DFT results

According to PW91, SnGeSe4 in P21/c (+1.6% uniaxial strain along [010]) has a calculated E_gap of 0.00 eV.

According to PBE, ordered CdS0.5Se0.5 in P3m1 has a volume of 28.0 Å3/atom.

At the PBEsol level, ordered Sn0.25Si0.75 in P-3m1 (-1.5% biaxial strain in the (10-10) plane) shows a volume of 22.8 Å3/atom.

According to LDA, aluminum oxide in R3m (-2.4% uniaxial strain along [0001]) has a calculated E_gap of 4.16 eV. Experimentally, unstrained Al2O3 (α, R-3c) has a band gap of 8.8 eV (direct).

According to mBJ, Ni4SiGeO8 in F-43m has a net magnetic moment μ of 0.57 μB/atom.

According to MACE-MPA-0 (machine-learned potential), KInOSe in Pmm2 (+2.4% uniaxial strain along [100]) has a volume of 26.7 Å3/atom.

According to HSE06, a 2D sheet of As2Sb2SeS3Te2 has a calculated E_gap of 1.50 eV.

At the PBEsol level, a 2D sheet of IrMoO4 shows a workfunction of 6.54 eV.

At the PBE level, NbMo3N4 in P-3m1 shows a DOS within ~0.4 eV of EF of 0.452 states/eV per atom and a relative energy vs. the P-6m2 ordering with 12% heteroatomic pairs of -1.541 meV per atom.

According to PBE, rock-salt VN in Fm-3m (remark: without LO-TO splitting) has a highest-frequency Γ mode without LO–TO splitting of 362 cm-1.

At the PBE level, TiW4 in C2/m shows a volume of 16.1 Å3/atom.

At the PBEsol level, L12 HfRh3 shows a ΔEf of -0.76 eV atom⁻¹.

At the PBEsol level, Co5Ni3SiGe3 in P3m1 (at 8 GPa) shows a cell parameter a of 3.891 Å, a c-axis lattice parameter of 9.769 Å, a calculated density of 9.290 g/cc, a nearest-neighbor distance averaged over all atoms of 2.304 Å, a min. Si–1NN distance of 2.251 Å and a distance from silicon to the furthest atom in its first coordination sphere of 2.571 Å.

At the PET-MAD-S 1.6 (machine-learned potential) level, PtCd3Se3Te in P4/mmm shows a lowest zone-centre optic mode frequency (negative when imaginary) of -53.17 cm-1.

According to rev-vdW-DF2, W3NbS8 in P-6m2 has a DOS within ~0.4 eV of EF of 0.187 states/eV per atom.

According to PBEsol, PtNi2GeSi2 in Pmm2 (at 16 GPa) has a DOS within ~0.4 eV of EF of 0.249 states/eV per atom.

At the PBEsol level, PtPdTe4 in P2/m (+1% biaxial strain in the (001) plane) shows a distance from platinum to the furthest atom in its first coordination sphere of 2.703 Å and a strain along the (001) plane normal of -0.763 %.

At the PBEsol level, rock-salt HfN in Fm-3m shows an elastic stiffness coefficient c44 of 122.9 GPa, a ν_VRH of 0.258, a polycrystalline longitudinal sound velocity of 6.060 km s⁻¹, a S-wave velocity of the polycrystalline material of 3.459 km s⁻¹ and an elastic Debye temperature θD of 509.0 K. Experiment gives HfN (Fm-3m) a C44 of 150 GPa (rock salt), a Poisson's ratio of 0.25 (cubic) and a Debye temperature of 421 K (B1, calorimetric, computed per mole of metal atoms only, low-temperature specific heat).

According to r²SCAN, barium hafnium sulfide in P3m1 has a reciprocal of the direction-averaged inverse hole effective mass of 0.874 m₀.

At the PBEsol level, RbCeOSe in Pmm2 shows a DOS within ~0.2 eV of EF of 1.496 states/eV per atom, a Fermi velocity averaged over the Fermi surface of 0.418 10⁵ m/s, a spin polarization near EF of 97.98 %, a Voigt–Reuss–Hill shear modulus of 10.59 GPa, an isotropic Young's modulus in the Voigt–Reuss–Hill (VRH) scheme of 28.28 GPa and a largest on-site spin moment of 0.761 μB.

According to PBEsol, a 2D sheet of germanium monoselenide (-2% uniaxial strain in its plane, at right angles to a shortest lattice vector) has an ionization potential (IP) of 4.27 eV.

At the vdW-DF-cx level, ZrTaGe2Si2 in C2 shows a volume of 16.2 Å3/atom.

According to PBE, InGa2P3 in P63mc has a calculated Eg (direct) of 0.800 eV.

According to revTPSS, Pb5C4Ge in R3m (remark: doubtful: it includes the strain energy of another functional's geometry) has a ΔEf of 1.28 eV atom⁻¹.